DFT results

Crystal; Functional; Remark; Bond dissociation energy at 0 K [eV]
gas-phase dissociation ZnMe2(PMe3) → ZnMe2 + PMe3; ωB97M-V//ωB97X-D3(BJ); not checked against measurements; 0.26
unimolecular decomposition of SiH₂(OH₂)(g) to SiH(OH₂)(g) and H(g); CCSD(T)//ωB97X-D3(BJ); not checked against measurements; 3.28
the gas-phase dissociation TiCl3(NHMe) → TiCl3 + NHMe; ωB97M-V//ωB97X-D3(BJ); "not checked against measurements; unsure, as CCSD(T) disagrees"; 3.05
gas-phase dissociation Zr(NMe2)3 → Zr(NMe2)2 + NMe2; PBE0-D3(BJ)//ωB97X-D3(BJ); "not checked against measurements; a ground state's spin is unsure"; 3.79
unimolecular decomposition of F₃NO(g) to NF₃(g) and O(g); PBE0-D3(BJ)//ωB97X-D3(BJ); not checked against measurements; 3.07
unimolecular decomposition of RhClBr(g) to RhCl(g) and Br(g); CCSD(T)//ωB97X-D3(BJ); not checked against measurements; 2.64
unimolecular decomposition of TeCl₄(g) to TeCl₃(g) and Cl(g); B2GP-PLYP-D3(BJ)//ωB97X-D3(BJ); not checked against measurements; 2.43
gas-phase dissociation PMe2(OtBu) → PMe2 + OtBu; B2GP-PLYP-D3(BJ)//ωB97X-D3(BJ); not checked against measurements; 3.66